{"formula": "NbMo", "sg": "Cmmm", "case": "(010) face, 4.6 Å thick layer", "xc": "AM05", "density of states within about 0.2 eV of the Fermi level [states/eV per atom]": 1.310}
{"formula": "TiTaSi2", "sg": "Immm", "case": "(100) surface, 8.9 Å film", "xc": "PW91", "remark": "doubtful", "density of states within about 0.2 eV of the Fermi level [states/eV per atom]": 0.721}